Simulation summary

| formula | system | method | remark | result |
|---|---|---|---|---|
| amorphous indium gallium zinc oxide with an atomic ratio of In:Ga:Zn = 2:1:3 | Zn atom (bonded to 4 O; 3.45 Å from the defect) at an O vacancy holding one H (charge -1; as H on metal; the missing O was bonded to 2 In and 1 Zn; nearest metals Zn at 1.8 Å, In at 2.1 Å, In at 2.3 Å, In at 3.3 Å and In at 3.4 Å) | LAK on r²SCAN geometries | such values missed their lab check; a learned potential made the glass; metals trap two of the electrons, and in HSE06 such forms are almost never as stable as charge +1; includes a lasting rearrangement of the glass | C_Q(⁶⁷Zn) -13.8 MHz |
| pristine TiN(100) | reaction MoO2Cl2 → MoO2Cl* + Cl* at a full inhibitor layer of trimethoxy(phenyl)silane (bound by SiPh(OMe)3 → SiC8H11O2* + CH3O*; 1.1 per nm²), less one molecule per cell,, supercell area 1.78 nm², p_gas = 10 Pa | transition-state theory on r²SCAN+rVV10 | not checked against measurements; the product can fall back, so it assumes a further step that takes 1 s; with estimated vibrations | log10 of the net rate per site in s⁻¹ at 250 °C, ignoring competing reactions -2.1; log10 of the net rate per site in s⁻¹ at 400 °C, ignoring competing reactions -1.4; log10 of the net rate per site in s⁻¹ at 550 °C, ignoring competing reactions -1.0 |
| gaseous SeH(NEtMe) | - | PBE0-D3(BJ) | - | Se-H bond distance, center to ligand 1.487 angstrom; Se-N bond distance, center to ligand 1.842 angstrom; IAO charge on the central Se 0.14 e; central-atom Se charge from Bader charge analysis 0.45 e |
| normal spinel MgAl2O4 | molybdenum dopant on an aluminum site | HSE06 | - | maximum stable charge state, q_max 3 e; lower end of the stable charge-state range -1 e |
| neutral Si–O bond hydrolysis in Si(OH)3–OSi(OH)3 (SiO2 cluster model) in water | +3 explicit H2O, pure H2O, associative | PBE0-D3(BJ)/SMD//B3LYP-D4 | this method missed its lab check | G_rel of the reactant complex (RC) at 25 °C, with the infinitely separated reactants set to zero -7.2 kJ mol⁻¹; G(adduct intermediate) − G(separated reactants) at 25 °C 72.5 kJ mol⁻¹; ΔG_PC relative to isolated reactants (T = 25 °C) 9.0 kJ mol⁻¹ |
| the product complex of the gas-phase reaction Si(CH3)2(N(CH3)2)2 + Si(CH3)(OSiH3)3 → Si(CH3)3(N(CH3)2) + Si(OSiH3)3(N(CH3)2) | singlet; second reactant: a molecular model of a methyl; surface modeled: a low-k organosilicate | r²SCAN-D4//ωB97X-D3(BJ) | not checked against measurements | H(298 K) − ΣH(free reactants, 298 K) -20.2 kJ mol⁻¹ |
| adsorbate-free Ru(0001) | O atom (bonded to H and C) of intact adsorbed acetic acid, adsorbed at an areal density of 0.99/nm² | r²SCAN+rVV10 | - | length of the O–H bond 1.01 angstrom; length of the O–C bond 1.31 angstrom; height along the surface normal, measured from the adsorbate-free slab's topmost heavy atom 3.1 angstrom |
| B–N bond cleavage in adsorbed BN, leaving B* and N*, on Al3Ta(110) with Al termination | - | harmonic transition-state theory on optB88-vdW//rev-vdW-DF2 | the same calculation in rev-vdW-DF2 missed its lab check on barriers | log10(k_f/s⁻¹) at 200 °C -6.8; log10(k_f/s⁻¹) at 300 °C -3.3; log10(k_f/s⁻¹) at 400 °C -0.8; log10 of the reverse rate constant in s⁻¹ at 300 °C, per site at unit coverages 9.0 |